r²SCAN with spin-orbit coupling run on RbK3Se4 [C2] finished: valley splitting at the valence band maximum (r2SCAN) = 0.000 meV
r²SCAN with spin-orbit coupling run on tetragonal LiHg2InTe4 [#121] finished: valley splitting at the valence band maximum (r2SCAN) = 0.000 meV